Calculated properties

| compound | case | theory | remark | result |
|---|---|---|---|---|
| polar o-phase of Hf0.5Zr0.5O2 (Pca2₁) | (111) film at 0% biaxial strain, one quasi-random Hf16Zr16O64 cell, uniform polarization reversal with oxygen crossing the cation planes, through Pbcm | r2SCAN | not checked against measurements | switching barrier Eb 164.3 meV per formula unit; c-axis spontaneous polarization, half the polarization change on switching 68.5 μC cm⁻² |
| monocation [Sn(NH3)2(OH)(H2O)]⁺ in water solution | distorted seesaw, singlet | ωB97M-V/SMD//B3LYP-D4 with no outer waters | - | highest occupied orbital eigenvalue εH -9.065 eV; LUMO energy (may be a diffuse state) 0.739 eV; gas-to-solution transfer energy (continuum solvent model) -302.7 kJ mol⁻¹; μ about the COM 8.76 D |
| a-InZnO (In:Zn = 1:2) | metal atom (of those within 4 Å) whose 1s level changes most at an O vacancy (charge +2) | LAK ΔSCF on r2SCAN geometries | not checked against measurements; a learned potential made the glass; some sites include a lasting rearrangement of the glass | 1σ width of the Zn 2p core-level shift (CLS) distribution for the 4 sites where that species is Zn 0.24 eV |
| amorphous InGaZnO4 (cooled at 270 K/ps) | Zn atom (bonded to 4 O; 3.99 Å from the defect) at interstitial H (charge +1; as a hydroxyl; nearest metals Zn at 2.6 Å, In at 2.6 Å, In at 2.7 Å, Ga at 3.4 Å and Ga at 3.4 Å) | HSE06 on r2SCAN geometries | such values missed their lab check; a learned potential made the glass | ⁶⁷Zn quadrupole coupling constant (C_Q) 10.6 MHz |